- Y3GaSe2 (space group No. 71), ε_biax = -1% in the (001) plane: optB88-vdW density of states within about 0.2 eV of the Fermi level 0.232 states/eV per atom
- Nb3CoMo4 (space group No. 123): PBEsol net moment 0.17 μB per atom
- Hg3Mg3S5Te (space group No. 156): HSE06 volume 25.7 Å³ per atom
- PbC2O4 (space group No. 15): rVV10 volume 13.5 Å³ per atom
- KLuRuH6 (space group No. 216): LDA (remark: doubtful) hole mass (harmonic mean over directions) 7.167 m_e
- AuCu2Zn (space group I-4m2): TM density of states within about 0.2 eV of the Fermi level 0.294 states/eV per atom, mean Fermi velocity 11.03 10⁵ m/s
- Lu2ZnTiO6 (space group No. 148), in the La2ZnTiO6 lattice: PBEsol (remark: without LO-TO splitting) top optical phonon 657 cm⁻¹
- LaBiO4 (space group No. 88): r2SCAN+D3(BJ) mean electron mass 0.48 electron masses
- Ba2AuP (space group No. 160): MS2 mean electron mass 0.42 electron masses
- Na3F2Cl (space group P-3m1): B3LYP computed smallest direct gap 5.541 eV
- RbAuSe2O8 (space group No. 2): SevenNet-0 (machine-learned potential) elastic Debye temperature 132.5 K
- body-centered cubic Ta: PBEsol resistivity at 300 K 12.5 μΩ cm [lab value: resistivity = 12.45 μΩ cm (293 K)]